(0001) face of wurtzite-structure ZnO after hydroxylation, carrying 5.6 OH bridges per nm², C atom (bonded to H, N and C; one of 2 alike) of intact adsorbed pyridine, surface concentration Γ = 0.92 nm⁻² / PBEsol ΔSCF on r2SCAN+rVV10 geometries (remark: not checked against measurements; the slab has an unscreened polarization field; a bond of the surface opens; less sure, as electrons probably drifted into a level that the hole pulls down) / C 1s core-level shift relative to C bound to H, N and C in pyridine vapour: -1.61 eV
gaseous Pt(CO)3(SMe2), name: tricarbonyl(dimethyl sulfide)platinum / ωB97X-D3(BJ) / ZPE: 2.758 eV
bare monoclinic HfO2(001), surface Hf atom (bonded to 6 O and H; 1.0 Å below the adsorbate-free surface's top heavy atom) beside reacted SiH3(NiPr2) (split into C6H16NSi (on Hf and O) and H (on Hf)), coverage 0.95 per nm² / r2SCAN+rVV10 (remark: the surface is metastable, as it has a lower form; other products may be lower) / minimum bond distance r_min(Hf–O): 2.01 Å / largest bonded Hf–O distance: 2.66 Å / interatomic distance between bonded Hf and H atoms: 2.13 Å
Nb substituting for one Ta atom at a depth of 4.2 Å in Si-terminated TaSi2(10-12) / r2SCAN+rVV10 on rescaled rev-vdW-DF2 geometries (remark: the same calculation in rev-vdW-DF2 missed its lab check on pure metals) / formation energy of substitutional Nb on the Ta site (referenced to the elemental solids): -0.23 eV
zinc-blende ZnS, interstitial C atom / G₀W₀@r2SCAN + r2SCAN relaxation energies (remark: a lower state may be missing; the host's gap may be too narrow; not converged with the cell's size; not checked against measurements) / (-/2-) CTL above the VBM: 3.35 eV
aqueous cleavage of the Si-O bond of SiF-O at a corner of the prism Si6O9, on the edge between its two triangles, whose other corners bear H (a cluster model of SiO2) by F⁻, extra explicit waters: 3, etchant: 1 M, mechanism: associative / r2SCAN-D4/SMD//B3LYP-D4 (remark: this method missed its lab check; the change with temperature is unreliable) / log10 of the reaction rate per bond in 1/s from the Eyring equation at 80 °C with 1 M etchant: 5.6
cubic scandia (space group Ia-3), interstitial N atom / HSE (remark: a lower state may be missing; this method missed its lab check on levels) / no-phonon line energy for hole trapping by the defect in charge state -1: 2.89 eV / E_rel (h⁺ capture at q = -1): 1.41 eV / mean phonon energy Eph for capture of a hole by the -1 charge state: 87 meV / Huang–Rhys factor (lower bound) for hole capture in the -1 charge state: 16.2 / classical barrier for nonradiative hole capture in charge state -1: 0.38 eV / Eem (radiative h⁺ capture, initial charge -1): 1.47 eV
V_Ge center in the near-interface region of SiO2-on-Si0.75Ge0.25(001) with Si0.75Ge0.25 strained in plane to Si, 2.1 angstroms inside the Si0.75Ge0.25 from interface 1, at a site with 1 Ge and 3 Si bonds / HSE (remark: one site in one model; one charge is only metastable; the defect moves or rebonds away from this site; includes a wider rearrangement of the stack; its rebonding leaves an atom further out short of a bond; this method missed its lab check) / (-1/-2) charge transition level below the CBM of amorphous SiO2: 2.61 eV
Co_4 on clean GaN(10-10), most favorable adsorption geometry found, cluster unreacted with the surface / r2SCAN+rVV10 (remark: this method missed its lab check; the intact adatom is only metastable; the flat form isn't level) / energy per atom to break the cluster up completely into isolated adatoms on the surface: 0.63 eV / single-atom removal energy, referenced to an isolated adatom on the surface: 0.83 eV
Ca-doped polar orthorhombic ZrO2 (Pca2₁) with Ca on 6.25% of cation sites and charge-compensating vacancies on 3.12% of O sites, in-plane lattice fixed to the polar phase's (001) plane at +2% biaxial strain, most stable orientation of this phase, one Zr30Ca2O62 special quasirandom structure / r2SCAN+rVV10 (remark: not checked against measurements) / calculated energy gap (counting any defect levels): 4.09 eV
Si(100)-(2×1), with one OH and one H on each dimer, and every OH on the same side of the row, band of the bend of OH bonded to Hf and Si (one mode per cell) at the reacting site before the step O-H* + O-HfCl3* → (O)2HfCl2* + HCl (earlier: HfCl4 binds at O-H and loses Cl as HCl), 1.2 nm² cell / r2SCAN+rVV10 / harmonic vibrational wavenumber ν̃: 994 1/cm
sapphire (aluminum oxide), Os substituting for Al, charge +1, spin 1, about C1 symmetry, nucleus: O with 3 Al at 1.88 to 2.07 Å and 1 Os at 2.00 Å, 2.0 Å from the atom with the most spin / DD-PBE0 on HSE06 geometries (remark: not fully relaxed) / ¹⁷O isotropic hyperfine coupling constant: -3.18 MHz / ¹⁷O anisotropic hfi parameter (A∥ − a)/2: -4.21 MHz / ¹⁷O quadrupole coupling constant: -3.24 MHz / Voronoi spin population of the atom: 0.048 electrons
Ge(100)-(2×1):F with one F per dimer atom, etch step (*Ge)2(*GeF)GeF + Cl2(g) → (*Ge)2GeClF + *GeClF (Cl2 breaking the Ge-Ge dimer bond), lateral cell size: 1.28 nm² / r2SCAN+rVV10 (remark: a state is metallic, and so sensitive to the k-mesh) / difference in outward supercell dipole between the transition state and the starting surface (TS minus surface): 0.20 e Å
GaSb (gallium antimonide), Ga-on-Sb antisite defect, most favourable atomic arrangement for each defect charge / DD-r2SCAN (remark: not checked against measurements) / minimum principal component of the elastic dipole tensor, charge state -1, Fermi level at the valence band maximum (positive for expansion): -7.3 eV / elastic dipole tensor, middle principal component, q = -1, EF at VBM, positive if the defect expands the lattice: -1.3 eV / largest elastic dipole eigenvalue at charge -1, Fermi energy at the valence-band maximum (positive if the lattice expands): -1.3 eV
amorphous indium zinc oxide with an atomic In:Zn ratio of 1:3, Zn atom (neighbours O at 1.87, 1.92, 2.03 and 2.48 Å; nearest metal In at 2.77 Å; 2.54 Å from the defect) at an O vacancy (charge +2; the missing O was bonded to 4 Zn; nearest metals Zn at 2.2 Å, Zn at 2.4 Å, Zn at 2.5 Å, Zn at 2.8 Å and Zn at 3.5 Å) / r²SCAN (remark: not checked against measurements; a learned potential made the glass; without the cell's charged background, about 0.2 eV higher per unit of positive charge; with the core hole its sign may differ) / Zn 1s binding energy shift without final-state effects, relative to the Zn average in the defect-free film: 0.97 eV / Zn 1s binding energy shift in the initial-state approximation, relative to the same atom without the defect: 0.99 eV
V_Si near the SiO2/4H-SiC(11-20) interface, site coordinated to 4 C in the 4H-SiC layer, at a distance of 5.3 Å from interface 1 / HISS (remark: one site in one model; one charge is only metastable; the same calculation in HSE06 missed its lab check) / thermodynamic charge-state transition energy (-3/-4) measured from the valence band top of 4H-SiC: 3.77 eV
monoclinic (P21/c) Hf0.25Zr0.75O2 with La on 6.25% of the cation sites and compensating vacancies on 1.56% of the O sites, stress-free, one quasi-random Zr23Hf7La2O63 cell / r²SCAN / ⟨ε^S⟩, static relative permittivity: 20.5 / smallest principal component of the clamped static dielectric tensor: 17.0 / intermediate principal value of the clamped static dielectric tensor: 21.5 / maximum principal value of the clamped static dielectric tensor (constant strain): 22.8
O-vacancy defect near the interface between Al2O3 and In0.5Ga0.5As(110), 2.5 Å into the amorphous Al2O3 from interface 2, the lower (110) face of In0.5Ga0.5As against Al2O3, at a site bonded to 3 Al / HISS (remark: one site in one model; includes a wider rearrangement of the stack; not converged with the cell's size; a lower structure may be missing; the same calculation in HSE06 missed its lab check) / U_eff (q = +1): -1.48 eV
cubic Ta (tantalum) (space group Im-3m), K diffusing by the vacancy mechanism, substitutional on the Ta site, paired with V_Ta / r²SCAN / potassium Bader net charge in the minimum-energy state: 0.47 e / magnetic moment of K in the lowest-energy state: 0 μB / relaxation volume in the lowest-energy state: 1.5 Å3 / d_min(K-Ta) in the lowest-energy configuration: 2.91 Å
the reaction (CH3)2NNH2* → CH3N(CH2)NH2* + H* on Ru(0001) precovered with 1.3 PhEt per nm², 1.59 nm² cell, PhEt: ethylbenzene / harmonic transition-state theory on r2SCAN+rVV10//rev-vdW-DF2 (remark: the same calculation in rev-vdW-DF2 missed its lab check on clean surfaces' barriers; may be too fast, as any rise to the separated fragments isn't counted) / log10 of the rate constant of the forward reaction in s⁻¹ at 200 °C: 6.5 / log10 of the rate constant of the forward reaction in s⁻¹ at 300 °C: 7.6 / log10 of the rate constant of the forward reaction in s⁻¹ at 400 °C: 8.4
amorphous In-Ga-Zn oxide (In:Ga:Zn = 1:3:6), O atom (bonded to 2 Ga and 1 Zn; 3.09 Å from the defect) at an O vacancy holding one H (charge -1; as H on metal; the missing O was bonded to 2 Ga and 1 Zn; nearest metals Ga at 1.7 Å, Zn at 1.9 Å, Ga at 2.5 Å, Zn at 3.2 Å and Ga at 3.3 Å) / r²SCAN (remark: not checked against measurements; a learned potential made the glass; it may ionize in a larger cell; metals trap two of the electrons, and in HSE06 such forms are almost never as stable as charge +1; without the cell's charged background, about 0.2 eV higher per unit of positive charge; with the core hole its sign may differ) / O 1s binding energy shift without final-state effects, relative to the O average in the defect-free film: -0.39 eV / O 1s binding energy shift in the initial-state approximation, relative to the same atom without the defect: -0.32 eV
InAl3P4 (space group P-43m), Zn on In's site, an ordered alloy / r²SCAN / Q_Bader(Zn), q = 0: 0.66 e / Q_Bader(Zn), q = -1: 0.66 e
gaseous In(CH3O)2F / ωB97X-D3(BJ) / electric dipole moment: 0.17 D
a-Si:H with C_H = 10 at.% (simulation cell: H12Si108), reaction Si-Si + HCl → Si-Cl + H-Si of one molecule with one Si-Si bond, at one 2.37 Å bond picked as typical, with the attacked Si bonded to 4 Si, and the leaving Si to 4 Si at angles of 90°, 96° and 116° to the bond, in the product / r2SCAN+rVV10 (remark: a learned potential made the glass; the molecule splits at another bond first) / distance of the leaving Si from the Si under attack: 3.86 Å / Si···Cl separation of the attacked centre and the guest molecule's Cl: 2.13 Å / separation of the migrating hydrogen from the molecule-derived chlorine: 4.18 Å / interatomic distance between the departing Si and the migrating H: 1.50 Å
CF3 adsorbed on the Ir(100) surface / rev-vdW-DF2 (remark: this method missed its lab check) / energy of formation from HF(g), CH4(g) and H2(g): 1.93 eV
isolated slab with 6 metal-atom layers built from bulk antipolar Pbca Hf0.5Zr0.5O2 in the (100) orientation, indexed using lattice parameters 10.0, 5.2 and 5.1 Å, Hf planes alternating with Zr planes, 1 exchange(s) of type O → 2 Cl per 27 Å² on each of the two surfaces / r2SCAN+rVV10 (remark: not checked against measurements) / mean d(M–Cl_2c) at the surface: 2.61 Å / average Bader charge of 2-fold coordinated surface Cl: -0.64 e / mean d(M–O_2c) at the surface: 1.91 Å / average Bader charge of 2-fold coordinated surface O: -1.15 e / mean d(M–O_4c) at the surface: 2.18 Å / average Bader charge of 4-fold coordinated surface O: -1.36 e
bare 4H-SiC(11-20), Cl atom (in Cl3Si; bonded to Si, and to Si of the surface) of reacted SiCl4 (split into Cl3Si (on C and Si) and Cl (on Si)), surface concentration Γ = 0.93 nm⁻² / HSE06 ΔSCF on r2SCAN+rVV10 geometries (remark: not checked against measurements; other products may be lower) / Cl 2p3/2 binding energy shift relative to Cl bonded to Si in gas-phase SiCl4: -0.64 eV
bare Rh(111), surface Rh atom (bonded to 9 Rh, and to Cl and Si of the adsorbate; 0.1 Å above the adsorbate-free surface's top heavy atom) beside the adsorbed product of the step SiCl4 → SiCl3* + Cl*, coverage 1.01 per nm² / r2SCAN ΔSCF on r2SCAN+rVV10 geometries (remark: its lab check passed, but had no case like this; the product may have lower forms) / binding energy of the Rh 3d5/2 photoemission line (zero at the Fermi level, calibrated using one measured line): 306.93 eV / binding energy offset of the rhodium 3d5/2 photoemission peak from the substrate's own peak: -0.29 eV / Rh 3d5/2 initial-state shift vs. the substrate line: -0.36 eV / relaxation contribution to the Rh 3d5/2 chemical shift with respect to the substrate peak: 0.07 eV
clean titanium (0001) surface, ordered monolayer of the phosphonic acid C12H27O3P (R-PO(OH)2 → RPO3H* + ½ H2, R = dodecyl), grafting density 4.49 molecules/nm², 1 per simulation cell / r2SCAN+rVV10 on rev-vdW-DF2 geometries (remark: not checked against measurements; r2SCAN+rVV10's magnetism here may be an artefact) / work function Φ of the uncoated substrate: 4.62 eV
amorphous Ga-Zn oxide (Ga:Zn = 1:1), Zn atom (bonded to 4 O; 3.06 Å from the defect) at interstitial H (charge -1; as a hydroxyl; nearest metals Zn at 2.4 Å, Ga at 2.5 Å, Ga at 2.6 Å, Zn at 2.6 Å and Ga at 2.9 Å) / r²SCAN (remark: not checked against measurements; a learned potential made the glass; metals trap two of the electrons; without the cell's charged background, about 0.2 eV higher per unit of positive charge; with the core hole its sign may differ) / Zn 1s binding energy shift without final-state effects, relative to the Zn average in the defect-free film: 0.01 eV / Zn 1s binding energy shift in the initial-state approximation, relative to the same atom without the defect: -0.02 eV
formation of [Sn(C2O4)2(H2O)2] from [Sn(C2O4)(OH)2(H2O)2] and C2H2O4 in aqueous solution with release of 2 H2O, ligand, in any protonation state: oxalate / r2SCAN-D4/SMD//B3LYP-D4 with no outer waters (remark: not checked against measurements, and ωB97M-V/SMD's mean absolute error on binding constants is 9.3 log units) / log_10 K (25 °C): 1.7
amorphous gallium zinc oxide with an atomic Ga:Zn ratio of 2:1, Ga atom (bonded to 4 O at 1.82 to 1.91 Å), undefected host, quenched structure no. 7 / LAK on r2SCAN geometries (remark: such values missed their lab check; a learned potential made the glass) / nuclear quadrupole coupling constant C_Q of ⁷¹Ga: 19.8 MHz